DFT results

Task: estimate the AM05 result for BaAg2ZrTe4 in Cmm2.
Answer: electron effective mass 0.51 m_0

Q: What does PBE give for ZrSi2O6 in C2?
A: The electron effective mass is 0.66 m_0.

Task: estimate the PBE result for In8P7As in Cm (biaxially strained by -1% in the (010) plane).
Answer: electron effective mass 0.03 m_0

Task: estimate the PBE+D3(BJ) result for GaAlP2 in P3m1 (uniaxial strain ε = +0.5% along [0001]).
Answer: electron effective mass 0.29 m_0

Q: What does PBEsol give for Sn3GeO8 in Pmmm?
A: The electron effective mass is 0.18 m_0.

Task: estimate the PBE result for Hf4SO7 in P1 (uniaxial strain ε = -1% along [010]) (remark: doubtful).
Answer: electron effective mass 1.08 m_0

Q: What does PBEsol give for Ge3Si3N8 in Pm (-0.75% biaxial strain in the (100) plane)?
A: The electron effective mass is 0.38 m_0.

Q: What does PBEsol give for Y2TaNbO8 in Immm?
A: The electron effective mass is 0.97 m_0.

Q: What does PBE+D3(BJ) give for Al4PAs2Sb in Amm2?
A: The electron effective mass is 0.21 m_0.

Task: estimate the PBEsol result for GaAlO3 in R-3c.
Answer: electron effective mass 0.31 m_0

Q: What does PBEsol give for Ga8PAs6Sb in Pmm2?
A: The electron effective mass is 0.03 m_0.

Task: estimate the LDA result for NaAgCuF4 in Pc (+4.5% [010]/[001] shear strain) (remark: doubtful).
Answer: electron effective mass 2.58 m_0